Simulation summary

crystal  system  theory  remark  distance of the departing oxygen atom from the attacked silicon atom [Å]  Si–Br distance (attacked atom to the molecule's Br) [Å]  Br(molecule)–H(transferred) distance [Å]  internuclear distance r from the migrating H to the leaving-group O [Å]
amorphous silicon oxyfluoride (SiOF) whose F atomic fraction is 7% (represented by Si36F8O68)  reaction Si-O + HBr → Si-Br + H-O of one molecule with one Si-O bond, at one 1.62 Å bond picked for a low transition state, with the attacked Si bonded to 1 F and 3 O, and the leaving O to 2 Si at an angle of 122° to the bond, at the transition state  r²SCAN+rVV10  the glass is a bond-switching model; the attacked bond doesn't fully break  1.75  2.79  1.83  1.08